Q: What does PBEsol give for a (100) slab of LiBeAs (roughly 9 angstroms thick, using the ordered phase's crystallographic axes)?
A: The ionization potential (IP) is 4.3 eV.

Task: estimate the r2SCAN result for the (010) surface of AlBNAs [Cm, no. 8] (5.3 Å thick film) (remark: doubtful: the cells may differ in a second way, such as a distortion that only some of them made, so their differences needn't come from the stated change).
Answer: ionization potential (IP) 5.4 eV

Task: estimate the LDA result for an isolated sheet of rhombohedral Bi$_2$Se$_3$ [R$\bar{3}$m, no. 166] (2-layer).
Answer: ionization potential (IP) 5.7 eV

Task: estimate the r2SCAN+D3(BJ) result for an isolated sheet of HfPtS$_2$Se$_2$ [Pm, no. 6] (1L) (remark: doubtful).
Answer: ionization potential (IP) 6.0 eV

Task: estimate the PBE+D3 result for the (11$\bar{2}$0) surface of ilmenite-type MgSnO$_3$ (10.5 Å thick film).
Answer: ionization potential (IP) 6.8 eV

Task: estimate the PW91 result for the (001) surface of galena (PbS) (14.8 Å thick film).
Answer: ionization potential (IP) 4.2 eV
When PbS (Fm-3m) is measured, the ionisation energy is 5 eV (photoemission threshold).

Task: estimate the HSEsol result for an isolated sheet of WMoTeS$_3$ (remark: doubtful).
Answer: ionization potential (IP) 5.2 eV

Task: estimate the WC result for the (10$\bar{1}$0) surface of wurtzite MgTe [P6$_3$mc, no. 186] (8.0 Å thick film).
Answer: ionization potential (IP) 5.9 eV

Q: What does vdW-DF-cx give for the (11$\bar{2}$0) surface of CdHgZn$_2$S$_4$ [P3m1, no. 156] (4.0 Å thick film)?
A: The ionization potential (IP) is 5.9 eV.

Q: What does optB88-vdW give for an isolated sheet of BiSbSe$_3$ [Cm, no. 8] (2-layer) (remark: doubtful)?
A: The ionization potential (IP) is 5.8 eV.

Task: estimate the PBE result for the (100) surface of PbCd$_4$Se$_5$ [Imm2, no. 44] (6.6 Å thick film).
Answer: ionization potential (IP) 5.2 eV

Q: What does PBEsol give for the (11$\bar{2}$0) surface of InGaPAs [R3m, no. 160] (4.1 Å thick film)?
A: The ionization potential (IP) is 5.4 eV.

Task: estimate the LDA result for a sheet of GeSb2SeTe3 [R3m] (1 layer) (remark: doubtful).
Answer: ionization potential (IP) 4.9 eV

Q: What does PBE0@PBE give for the (11$\bar{2}$0) surface of ferroelectric LiTaO$_3$ (10.3 Å thick film)?
A: The ionization potential (IP) is 8.4 eV.

Q: What does PBEsol give for a neutral vacant chromium site (Va$_\text{Cr}$) (6-fold site) in a sheet of Cr$_3$AlO$_4$Cl$_4$ (24-atom simulation cell) (remark: doubtful)?
A: The ionization potential (IP) is 6.1 eV.

Q: What does HSE06+D3(BJ) give for the (110) surface of chalcopyrite CdSnAs$_2$ (8.7 Å thick film)?
A: The ionization potential (IP) is 5.3 eV.

Q: What does rSCAN give for a sheet of AlBN2?
A: The ionization potential (IP) is 5.6 eV.

Task: estimate the PBE result for the (100) surface of ZrO$_2$ [P4$_2$/nmc, no. 137] (7.2 Å thick film).
Answer: ionization potential (IP) 5.7 eV

Q: What does PBEsol give for the (010) surface of SnS [Pnma, no. 62] (8.0 Å thick film)?
A: The ionization potential (IP) is 5.1 eV.
Experimentally, SnS (Pnma) has an ionisation energy of 4.71 eV (single crystal, 300 K, XPS).

Q: What does LDA+U give for an isolated sheet of CrMn$_2$O$_6$ [Cmce, no. 64] (2-layer)?
A: The ionization potential (IP) is 8.3 eV.

Q: What does PBE give for the (010) surface of Al2GaP2As [Imm2] (17.6 Å film)?
A: The ionization potential (IP) is 5.3 eV.

Q: What does r2SCAN give for the (11$\bar{2}$0) surface of ZnHgSTe [P3m1, no. 156] (8.6 Å thick film)?
A: The ionization potential (IP) is 5.8 eV.

Task: estimate the PBEsol+D3 result for the (010) surface of MgCd$_2$ZnS$_4$ [Cm, no. 8] (6.0 Å thick film).
Answer: ionization potential (IP) 6.2 eV

Task: estimate the r2SCAN result for the (11-20) surface of InGa2PAs2 [P3m1] (4.0 Å film).
Answer: ionization potential (IP) 5.6 eV

Task: estimate the HSE06@PBE result for Al$_{2}$GaInP$_{4}$(010) [Cm] (6.0 Å thick layer).
Answer: ionization potential (IP) 6.0 eV

Q: What does PBE give for the (110) surface of zinc blende SiGe [F$\bar{4}$3m, no. 216] (6.0 Å layer with hydrogen surface passivation)?
A: The ionization potential (IP) is 4.7 eV.

Task: estimate the r2SCAN result for an isolated sheet of Ga$_6$Te$_3$SeS$_2$ (remark: doubtful).
Answer: ionization potential (IP) 5.2 eV

Q: What does r2SCAN+D3(BJ) give for an isolated sheet of Sb$_2$SeTe$_2$ [R3m, no. 160] (2-layer) (remark: doubtful)?
A: The ionization potential (IP) is 5.5 eV.

Q: What does PBE+D3(BJ) give for an isolated sheet of Hf$_3$S$_5$Te [R3, no. 146] (2-layer) (remark: doubtful)?
A: The ionization potential (IP) is 5.7 eV.

Task: estimate the PBEsol+D3(BJ) result for an isolated sheet of In$_2$SeS [P6$_3$mc, no. 186] (2-layer) (remark: doubtful).
Answer: ionization potential (IP) 6.1 eV

Task: estimate the vdW-DF-cx result for the (110) surface of NaI [Fm$\bar{3}$m, no. 225] (11.3 Å thick film).
Answer: ionization potential (IP) 5.6 eV
Experiment gives NaI (Fm-3m) an ionisation energy of 7.3 eV (photoemission threshold).

Task: estimate the PBE+D3(BJ) result for an isolated sheet of PtS$_2$ [P$\bar{3}$m1, no. 164] (2-layer).
Answer: ionization potential (IP) 5.5 eV